Calculated properties

Calculations on SrAl2SiO6 (space group No. 15) with HSE06 yield a calculated band gap of 5.67 eV.